Computed values

WNbS3Se, sheet by DFT-PBE -> unit cell dimension a 3.306 Å, b lattice parameter 5.737 Å, mean nearest-neighbor separation 2.453 Å, thickness d from the bottommost to the topmost atom 3.279 Å, shortest Nb–neighbor distance in the first coordination shell 2.450 Å, maximum first-shell Nb–neighbour separation r$_{max}$ 2.594 Å
cubic SnLiMg in F$\bar{4}$3m, cubic, uniaxially strained by +1% along [111] by DFT-PBEsol -> unit cell dimension a 6.354 Å, density ρ 3.884 g/cm3, mean nearest-neighbor separation 2.748 Å, shortest Li–neighbor distance in the first coordination shell 2.747 Å, maximum first-shell Li–neighbour separation r$_{max}$ 2.763 Å, average lateral strain -0.255 %